First-principles data

We ran ωB97X-D3(BJ) on the transition state of the gas-phase reaction MoH2Cp2 + Si(OH)4 → MoH2(OSi(OH)3)Cp + CpH (singlet path; second reactant: a molecular model of a silanol, in a model with no Si-H; surface modeled: silica) and found that its Mo-C distance (breaking bond) is 2.17 Å, its Mo-C Mayer bond order (breaking bond) is 1.98, its H-O distance (breaking bond) is 1.24 Å, its H-O Mayer bond order (breaking bond) is 0.36, its Mo-O distance (forming bond) is 2.13 Å and its Mo-O Mayer bond order (forming bond) is 0.41.